SrLa2SnO in P4/mmm
functional: r2SCAN+rVV10
partial DOS of Sr 4d states at E_F per eV and Sr atom: 0.51
partial DOS of La 5d states at E_F per eV and La atom: 1.06
partial DOS of La 4f states at E_F per eV and La atom: 0.17
partial DOS of Sn 5s states at E_F per eV and Sn atom: 0.013
partial DOS of Sn 5p states at E_F per eV and Sn atom: 0.21
partial DOS of O 2p states at E_F per eV and O atom: 0.035

rhombohedral Zr₃NbN₄ in R3̄m
functional: r²SCAN
partial DOS of Zr 4d states at E_F per eV and Zr atom: 0.48
partial DOS of Nb 4d states at E_F per eV and Nb atom: 0.74
partial DOS of N 2p states at E_F per eV and N atom: 0.12

Ta2VSb in Ama2
functional: r²SCAN
partial DOS of Ta 5d states at E_F per eV and Ta atom: 0.32
partial DOS of V 3d states at E_F per eV and V atom: 0.69
partial DOS of Sb 5s states at E_F per eV and Sb atom: 0.002
partial DOS of Sb 5p states at E_F per eV and Sb atom: 0.019

hexagonal Cu₆GaGe in P6̄m2
functional: r²SCAN
partial DOS of Cu 3d states at E_F per eV and Cu atom: 0.12
partial DOS of Ga 4s states at E_F per eV and Ga atom: 0.081
partial DOS of Ga 4p states at E_F per eV and Ga atom: 0.53
partial DOS of Ge 4s states at E_F per eV and Ge atom: 0.084
partial DOS of Ge 4p states at E_F per eV and Ge atom: 0.45

tetragonal TaIr₂Cu in I4/mmm
functional: r²SCAN
partial DOS of Ta 5d states at E_F per eV and Ta atom: 0.35
partial DOS of Ir 5d states at E_F per eV and Ir atom: 0.51
partial DOS of Cu 3d states at E_F per eV and Cu atom: 0.17

tetragonal MgGa in I4₁/a
functional: r²SCAN
partial DOS of Ga 4s states at E_F per eV and Ga atom: 0.064
partial DOS of Ga 4p states at E_F per eV and Ga atom: 0.42

orthorhombic AlCrO₄ in Cmmm
functional: r2SCAN+U
partial DOS of Al 3p states at E_F per eV and Al atom: 0.030
partial DOS of Cr 3d states at E_F per eV and Cr atom: 0.58
partial DOS of O 2p states at E_F per eV and O atom: 0.12

cubic ZrNiZn₂ in F4̄3m
functional: r²SCAN
partial DOS of Zr 4d states at E_F per eV and Zr atom: 0.82
partial DOS of Ni 3d states at E_F per eV and Ni atom: 0.36
partial DOS of Zn 3d states at E_F per eV and Zn atom: 0.014